First-principles data

r²SCAN+rVV10 predicts that SrCl6F2 in P-1 has a hole density of states mass of 3.0 m_e, an effective density of valence states at 300 K of 1.3e+20 per cm³ and a distance to the next valence band of 0.21 eV.
r²SCAN+rVV10 predicts that triclinic C2H9AsN4O4S in P-1, #2 has a quadrupole coupling size (S) of 35.8 MHz and a highest NQR line (S) of 18.9 MHz.
DFT (r2SCAN) gives monoclinic Mg8AgSn2 in C2/m, #12 a reflectance (450 nm) of 75 %, a reflectance (550 nm) of 72 %, a reflectance (633 nm) of 70 % and a reflectance (650 nm) of 69 %.
DFT (r2SCAN) predicts that orthorhombic Sc5Mg4Co2 in Pbam, #55 has a nearest neighbours (Sc–Co) of 2.54 Å, a nearest neighbours (Mg–Co) of 2.71 Å and a nearest neighbours (Sc–Mg) of 3.08 Å.
r²SCAN with spin–orbit coupling predicts that orthorhombic antiperovskite Sr3SiO has a valence spin splitting of 0.00 meV, a valence spin splitting coefficient α of 0.00 eV Å, a conduction spin splitting of 0.00 meV and a conduction spin splitting coefficient α of 0.00 eV Å.
r²SCAN+rVV10 predicts that tetragonal ordered K0.5Li0.5InBr4 in I-4m2, #119 has a mean Bader charge (K) of 0.85 e, a mean Bader charge (Li) of 0.95 e, a mean Bader charge (In) of 1.47 e and a mean Bader charge (Br) of -0.59 e.
DFT (r2SCAN) gives rhombohedral ScCoRh2Ga4 in R-3m, #166 a plasma frequency of 3.21 eV, a rms Fermi velocity of 3.86 ×10⁵ m/s, a resistivity times mean free path of 20.0 ×10⁻¹⁶ Ω m², a lowest plasma frequency of 1.66 eV, a highest plasma frequency of 3.76 eV and a resistivity times mean free path along best axis of 14.9 ×10⁻¹⁶ Ω m².
DFT (r2SCAN) predicts that orthorhombic CeEuAgSi3 in Fmmm, #69 has a magnetic moment of 0.2 μB per atom.